VCo3N (space group Pm-3m) / DFT-PBEsol / net spin moment 0.94 Bohr magnetons per atom
CdTe₈Zn₇ (space group R3m) / bond-order (force field) / arithmetic mean of the Voigt and Reuss shear moduli 19.97 GPa / polycrystalline Young's modulus (Hill) 53.26 GPa / C11 79.77 GPa / C12 40.15 GPa / C13 37.62 GPa / C33 90.28 GPa
lead(II) oxide (PbO), isolated sheet, +2% uniaxial strain along the shortest lattice vector, other dimensions fixed / DFT-r2SCAN (remark: without LO-TO splitting) / top zone-centre optical mode 540 cm^-1
Nb2S5 (space group C2/m) / SevenNet-l3i5 (machine-learned potential) / enthalpy of formation -0.63 eV atom⁻¹